First-principles data

[r2SCAN] trigonal CaMn2As2 [#164], (11-21) facet, outermost layer Mn, subsurface As: tensile surface stress averaged over directions = 0.6 N/m
[r2SCAN] PrCd [Pm-3m], (110) surface, ending in PrCd over PrCd: tensile surface stress averaged over directions = 1.0 N/m
[r2SCAN] alpha-cesium hydrogen fluoride [#140], (100) facet, outermost layer F, subsurface CsH: tensile surface stress averaged over directions = 0.0 N/m
[r2SCAN] monoclinic Sc3AsTe [#11], (001) facet, outermost layer Sc, subsurface Te: tensile surface stress averaged over directions = 0.5 N/m
[r2SCAN] monoclinic Sr3PdIrO6 [#15], (111) facet, outermost layer Sr, subsurface Sr and 2 O: tensile surface stress averaged over directions = 1.0 N/m
[r2SCAN+rVV10] CdI2-type magnesium diiodide [#164], (10-10) facet, outermost layer I, subsurface Mg: tensile surface stress averaged over directions = 0.3 N/m
[r2SCAN] monoclinic Zr8N7 [#12], (110) facet, outermost layer a half-occupied layer of N, subsurface 2 Zr: tensile surface stress averaged over directions = 0.8 N/m
[r2SCAN] NaCl-type mercury(II) selenide, (100) facet, outermost layer HgSe, subsurface HgSe: tensile surface stress averaged over directions = 1.5 N/m
[r2SCAN] orthorhombic Fe2B (iron hemiboride) [#70], (010) facet, outermost layer Fe, subsurface Fe2B2: tensile surface stress averaged over directions = 2.6 N/m
[r2SCAN+U] monoclinic CsVF4 [#13], (010) facet, outermost layer Cs, subsurface Cs and 4 F: tensile surface stress averaged over directions = -0.5 N/m
[r2SCAN] Ba3CaIr2O9 [P-3m1], (0001) surface, ending in half a plane of Ca over Ba: tensile surface stress averaged over directions = 0.5 N/m
[r2SCAN] monoclinic CoRh2Se4 [#12], (100) facet, outermost layer a half-occupied layer of Co, subsurface 2 Se: tensile surface stress averaged over directions = 0.6 N/m
[r2SCAN] orthorhombic Er2ReB6 [#55], (041) facet, outermost layer B, subsurface 2 B: tensile surface stress averaged over directions = 2.6 N/m
[r2SCAN] orthorhombic HoCoGa [#62], (100) facet, outermost layer Ho, subsurface Co: tensile surface stress averaged over directions = 1.3 N/m
[r2SCAN+rVV10] GeTaS3 [Pnma], (100) surface, ending in Ge over S: tensile surface stress averaged over directions = 0.1 N/m
[r2SCAN+rVV10] tetragonal PuSbTe [#129], (001) facet, outermost layer Te, subsurface Pu: tensile surface stress averaged over directions = 1.6 N/m